Simulation summary

Within r²SCAN+U, SnNbMoO6 in P42nm (at 600 K) is found to have an upper cut-off frequency enclosing 50% of the integrated spectral thermal conductivity κ(ω) of 78 cm^-1 and an upper cut-off frequency enclosing 90% of the integrated spectral thermal conductivity κ(ω) of 216 cm^-1.
β-InSe in P63/mmc (at 300 K) was studied in r²SCAN+rVV10, where its upper cut-off frequency enclosing 50% of the integrated spectral thermal conductivity κ(ω) equals 39 cm^-1 and its upper cut-off frequency enclosing 90% of the integrated spectral thermal conductivity κ(ω) equals 74 cm^-1.